Calculations on a (101)-oriented film of BaCaAsF (roughly 8 angstroms thick, using the ordered phase's crystallographic axes, outermost calcium atoms replaced by zinc) with DFT-HSE06 yield a computed band gap of 1.69 eV. Calculations on Sc5CO5 (No. 12) with DFT-PBEsol yield a bulk modulus of 171 GPa.